Calculated properties

Hf2TiC2N [P-3m1]; GGA-PBE; cell volume per atom: 11.5 Å³/atom
RuGa [R-3m]; GGA-PBEsol; lattice constant a: 4.230 Å; lattice parameter c: 5.177 Å; crystal density: 10.61 g/cm^3; average nearest-neighbor distance: 2.589 Å; average nearest-neighbor distance around Ru (CN = 8): 2.590 Å
Ti3ZrN4 [P-6m2]; r2SCAN meta-GGA; formation energy from the elements: -1.79 eV atom⁻¹
antifluorite sodium telluride; PBEsol+D3(BJ); calculated smallest valence-to-conduction band gap at the same k-point: 2.178 eV